## tetragonal CuTlSe2 in P-4m2
LDA results
bulk modulus: 64 GPa

## orthorhombic ZrAlB4 in Pmmm, superlattice with a 1 + 1 repeat
PET-MAD-S 1.6 (machine-learned potential) results
bulk modulus: 178 GPa

## monoclinic ordered CuGa2AsSe0.5S1.5 in C2
PET-MAD-S 1.6 (machine-learned potential) results
bulk modulus: 69 GPa

## Al3Bi2SbO6 in C2/m
HSE results
bulk modulus: 156 GPa

## monoclinic Mg2ZrO4 in C2/m
PBEsol+U results
bulk modulus: 132 GPa

## rhombohedral BaScPdCd in R3m
GGA-PBEsol results
bulk modulus: 38 GPa

## tetragonal BaPdGaSi2 in I4mm
GGA-PBEsol results
bulk modulus: 81 GPa

## In2GaP2Sb in Cm
GGA-PBEsol results
bulk modulus: 60 GPa

## tetragonal SrMoIr in P4/nmm
PET-OMAD-S (machine-learned potential) results
bulk modulus: 76 GPa

## Lu4S4TeSe in C2/m
GGA-PBEsol results
bulk modulus: 53 GPa

## monoclinic MgPb2SnSe2S2 in P2/m
MACE-MPA-0 (machine-learned potential) results
bulk modulus: 51 GPa

## tetragonal CaZr2Pt2 in I4/mmm
GGA-PBEsol results
bulk modulus: 116 GPa

## tetragonal HfRh4Zn2Ga in P4/mmm
GGA-PBEsol results
bulk modulus: 208 GPa

## VPd2Au in Fmmm
GGA-PBEsol results
bulk modulus: 198 GPa

## rhombohedral Mg2Cu3Si in R-3m
GGA-PBEsol results
bulk modulus: 111 GPa

## tetragonal ordered Hf2Ni2Al0.5Ga0.5Sb in I-4
GGA-PBEsol results
bulk modulus: 142 GPa

## orthorhombic CdBiP in I212121
PET-OMAD-S (machine-learned potential) results
bulk modulus: 37 GPa

## Y4Hf3ZrAs4 in C2/m
GGA-PBEsol results
bulk modulus: 102 GPa

## RhF3 in R-3c
GGA-PBEsol results
bulk modulus: 64 GPa

## orthorhombic La2Pd2Si in Immm
GGA-PBEsol results
bulk modulus: 99 GPa

## TaNb3As4 in C2
PET-OMAD-S (machine-learned potential) results
bulk modulus: 161 GPa

## Mg2OsRuO8 in P2
GGA-PBEsol results
remark: doubtful
bulk modulus: 140 GPa

## Sn2PtWS3Se5 in Pm
rVV10 results
bulk modulus: 32 GPa

## AgNi2Ga in P4/mmm
PET-OMat-S (machine-learned potential) results
bulk modulus: 143 GPa